r2SCAN+rVV10 gives Cd$_{2}$Ge$_{2}$As$_{3}$P in C2, monoclinic a computed band gap of 0.4 eV.
r2SCAN predicts that FeSi-type ZrSb has a computed band gap of 0.0 eV.
r2SCAN gives PbLa$_{8}$Ge$_{5}$ in I-4, tetragonal a computed band gap of 0.0 eV.
HSE06 gives chalcopyrite BeSiAs$_{2}$ a computed band gap of 1.6 eV.
r2SCAN predicts that InMg$_{2}$SbO$_{6}$ in R3, rhombohedral has a computed band gap of 3.1 eV.
evGW0 predicts that Y$_{2}$CsF$_{7}$ in Cmmm, orthorhombic has a computed band gap of 11.4 eV.
an optimally tuned hybrid with spin-orbit coupling predicts that SnBaS$_{3}$ in Pnma, orthorhombic has a computed band gap of 2.1 eV.
r2SCAN+U gives NiTeO4 in P21/c a computed band gap of 1.8 eV.
HSE06 gives Zr$_{4}$MgO$_{9}$ in C2/m, monoclinic a computed band gap of 5.3 eV.
G0W0 with spin-orbit coupling gives Cd$_{4}$OS$_{3}$ in I-42m, tetragonal a computed band gap of 1.7 eV.
TASK predicts that melilite-type ZnBa$_{2}$Ge$_{2}$O$_{7}$ has a computed band gap of 5.1 eV.
HSE06 gives MgB2O4 in Pbcn a computed band gap of 7.0 eV.